Computed values

* SnSi4C5 [Cm]: GFN1-xTB (tight binding) lowest zone-center optical phonon frequency (negative if imaginary) 135.4 cm-1
* MoO5Sn [#11]: rev-vdW-DF2 lattice constant a 6.534 Å, lattice parameter b 3.881 Å, c 6.990 Å, density 5.524 g/cc, average distance from each atom to its closest neighbor 1.879 Å, conventional-cell β 91.72 degrees
* C3Nb4Ti2 [#164]: PET-OMat-S (machine-learned potential) (remark: without LO-TO splitting) highest-frequency Γ mode without LO–TO splitting 614 cm-1
* HfZr [#187]: PET-MAD-S 1.6 (machine-learned potential) lowest zone-center optical phonon frequency (negative if imaginary) 87.84 cm-1
* tetragonal O2Zr, ε_biax = -4.5% in the (100) plane, all other strains zero: GGA-PBE electron effective mass m* 0.75 m0
* B3Ta4 [#160]: GGA-PBEsol N(E) within ~0.2 eV of EF 0.498 states/eV per atom
* Y12Ni6In [Im-3]: GGA-PBE lattice constant a 9.723 Å
* Co2CuNi [#156], constrained to the IrCo2Ni lattice: GGA-PBEsol mean carrier speed at the Fermi energy 3.363 10⁵ m/s, largest on-site spin moment 1.804 μB